- Ti₆BP₂ in P-62m, No. 189: OFR2 formation enthalpy -0.98 eV per atom